{"formula": "Sm2Hg2W3O16Se", "sg": "P1", "xc": "r2SCAN+rVV10", "average volume per atom [Å³ per atom]": 15.6}
{"formula": "Tm2CrSbO7", "sg": "Imma", "xc": "r2SCAN+U", "average volume per atom [Å³ per atom]": 11.7}
{"formula": "Ni5Zr3YSb5", "sg": "P1", "xc": "r2SCAN", "average volume per atom [Å³ per atom]": 20.3}
{"formula": "AuCsI2", "sg": "P6_3/mmc", "xc": "HSE06+D3", "average volume per atom [Å³ per atom]": 40.5}